Compound; Space group; Method; Bulk modulus [GPa]
BaAu2SnSi; P4/nmm; r2SCAN; 76
AgMnSnS4; Imma; r2SCAN; 70
LaScPd; P4/nmm; r2SCAN; 67
Nb3Ru4Zn; I4/mmm; r2SCAN; 245
CeZnSn; P63/mmc; r2SCAN; 62
TiNbWAl; P4mm; r2SCAN; 170
Rh2IrGa8; C2/m; r2SCAN; 130
C3H4N6O; P21/c; r²SCAN+rVV10; 16
MgPdIn; I4mm; r2SCAN; 89
Mo4SiB; P4/mcc; r2SCAN; 277
BaLa4Cr4TiO15; Cmmm; r²SCAN+U; 194
rhodonite (CaMn4Si5O15); -; r²SCAN+U; 108